Computed values

Al8Mo3 (C2/m), interstitial O next to a vacancy of Mo, vacancy on the 4i Mo site, cell with β = 101°; r2SCAN; relaxation volume V_rel calculated with a supercell of 220 lattice sites 1.7 Å³; shortest defect–Al distance 1.85 Å; separation between the O defect and the vacancy center 1.52 Å
zinc-blende GaAs (F-43m), interstitial Ta, in its lowest form at each charge; DD-r²SCAN; relaxation volume of the defect with charge +2, electron chemical potential at the VBM 17.2 Å³; relaxation volume of the defect with charge +2, electron chemical potential at the CBM 53.7 Å³; dΔE_f/dε for (001) in-plane biaxial strain (positive in tension), q = +2, ε_F = 0 at the VBM -92 meV/%; ∂E_form/∂ε for [110] uniaxial loading with free lateral relaxation, tensile strain positive, charge +2, Fermi energy at the VBM -45 meV/%
ordered Hf0.5Zr0.5O2 (Pc), hydrogen–yttrium defect pair (H_i–Y_Hf), an ordered alloy, in its lowest form at each charge; DD-r²SCAN (remark: not checked against measurements); relaxation volume of the defect with charge -2, electron chemical potential at the VBM 9.8 Å³; relaxation volume of the defect with charge -2, electron chemical potential at the CBM 5.5 Å³; dΔE_f/dε for (001) in-plane biaxial strain (positive in tension), q = -2, ε_F = 0 at the VBM -97 meV/%; ∂E_form/∂ε for [100] uniaxial loading with free lateral relaxation, tensile strain positive, charge -2, Fermi energy at the VBM 24 meV/%
hexagonal lanthanum oxide, vacancy–zirconium defect pair (Vac_La–Zr_La), in its lowest form at each charge; DD-r²SCAN (remark: not checked against measurements); relaxation volume of the defect with charge -3, electron chemical potential at the VBM 3.9 Å³; relaxation volume of the defect with charge -3, electron chemical potential at the CBM 2.5 Å³
ferroelectric orthorhombic hafnium oxide, titanium–magnesium defect pair (Ti_Hf–Mg_Hf), in its lowest form at each charge; DD-r²SCAN (remark: the pair may not be bound; not checked against measurements); relaxation volume of the defect with charge -3, electron chemical potential at the VBM 3.5 Å³; relaxation volume of the defect with charge -3, electron chemical potential at the CBM -1.9 Å³
wurtzite GaN (P63mc), Ge on Ga's site next to interstitial N, in its lowest form at each charge; r2SCAN (remark: the pair may not be bound; not checked against measurements); relaxation volume of the defect with charge +2, electron chemical potential at the VBM 13.5 Å³; relaxation volume of the defect with charge +2, electron chemical potential at the CBM 24.9 Å³; dΔE_f/dε for (001) in-plane biaxial strain (positive in tension), q = +2, ε_F = 0 at the VBM -297 meV/%; minimum ∂E_form/∂ε over orientations, uniaxial tension along [100] with lateral relaxation, charge state +2, Fermi level at E_v -120 meV/%; maximum strain derivative of the defect formation energy over orientations, uniaxial tension along [100], charge state +2, Fermi level at the VBM -62 meV/%
sphalerite-type cadmium telluride, cadmium-site tungsten (W_Cd), in its lowest form at each charge; DD-r²SCAN (remark: not checked against measurements); relaxation volume in charge state 0 -6.3 Å³; min. slope of formation energy vs. (001) biaxial tensile strain across orientational variants of the defect, charge 0 -49 meV/%; largest (most positive or least negative) strain derivative of the formation energy among defect orientations, (001) biaxial tension, q = 0 41 meV/%; strain derivative of the defect formation energy for uniaxial stress along [110] (tensile strain positive), charge state 0, minimum over defect orientations -25 meV/%; highest slope of formation energy vs. tensile strain among defect orientations, uniaxial stress along [110], charge 0 20 meV/%
w-aluminum nitride, yttrium–magnesium defect pair (Y_Al–Mg_Al), in its lowest form at each charge; DD-r²SCAN (remark: not checked against measurements); relaxation volume of the defect with charge +1, electron chemical potential at the VBM 16.8 Å³; relaxation volume of the defect with charge +1, electron chemical potential at the CBM 23.8 Å³; dΔE_f/dε for (001) in-plane biaxial strain (positive in tension), q = +1, ε_F = 0 at the VBM -355 meV/%; minimum ∂E_form/∂ε over orientations, uniaxial tension along [100] with lateral relaxation, charge state +1, Fermi level at E_v -142 meV/%; maximum strain derivative of the defect formation energy over orientations, uniaxial tension along [100], charge state +1, Fermi level at the VBM -109 meV/%
beta-gallium oxide, tin–beryllium defect pair (Sn_Ga–Be_Ga), in its lowest form at each charge; HSE06 (remark: not checked against measurements); relaxation volume of the defect with charge +1, electron chemical potential at the VBM -0.3 Å³; relaxation volume of the defect with charge +1, electron chemical potential at the CBM 7.1 Å³
alpha-alumina (R-3c), vacancy–yttrium defect pair (Vac_O–Y_Al), in its lowest form at each charge; HSE06 (remark: not checked against measurements); relaxation volume of the defect with charge +2, electron chemical potential at the VBM 12.5 Å³; relaxation volume of the defect with charge +2, electron chemical potential at the CBM 28.9 Å³; dΔE_f/dε for (001) in-plane biaxial strain (positive in tension), q = +2, ε_F = 0 at the VBM -59 meV/%; minimum ∂E_form/∂ε over orientations, uniaxial tension along [100] with lateral relaxation, charge state +2, Fermi level at E_v -43 meV/%; maximum strain derivative of the defect formation energy over orientations, uniaxial tension along [100], charge state +2, Fermi level at the VBM 3 meV/%
4H-silicon carbide (P63mc), phosphorus–nitrogen defect pair (P_C–N_C), in its lowest form at each charge; HSE06 (remark: not checked against measurements); relaxation volume of the defect with charge +1, electron chemical potential at the VBM 9.5 Å³; relaxation volume of the defect with charge +1, electron chemical potential at the CBM 9.9 Å³; dΔE_f/dε for (001) in-plane biaxial strain (positive in tension), q = +1, ε_F = 0 at the VBM -279 meV/%; minimum ∂E_form/∂ε over orientations, uniaxial tension along [100] with lateral relaxation, charge state +1, Fermi level at E_v -121 meV/%; maximum strain derivative of the defect formation energy over orientations, uniaxial tension along [100], charge state +1, Fermi level at the VBM -91 meV/%
argutite (germanium dioxide), interstitial tin (Sn_i), in the lowest form on its migration path; HSE06 (remark: not checked against measurements); relaxation volume of the defect with charge +4, electron chemical potential at the VBM 31.3 Å³; relaxation volume of the defect with charge +4, electron chemical potential at the CBM 65.1 Å³